Formula & Case & Method & Remark & ΔE$_B$(In 1s, initial state) with respect to the pristine-film In average [eV] & ΔE$_B$(In 1s, initial state) with respect to the same site in the defect-free cell [eV] \\
\hline
amorphous InGaZnO$_4$ cooled from the melt at 3 K/ps & In atom (with a share of the trapped electrons; neighbours O at 2.14, 2.22 and 2.39 Å; nearest metal Ga at 3.22 Å; 4.11 Å from the defect) at interstitial H (charge -1; as a hydroxyl; nearest metals Ga at 2.3 Å, Ga at 2.5 Å, In at 2.7 Å, In at 2.9 Å and Ga at 2.9 Å) & DFT-r2SCAN & not checked against measurements; a learned potential made the glass; it may ionize in a larger cell; metals trap two of the electrons, and in HSE06 such forms are almost never as stable as charge +1; includes a lasting rearrangement of the glass; without the cell's charged background, about 0.2 eV higher per unit of positive charge; with the core hole its sign may differ & -0.10 & -0.25 \\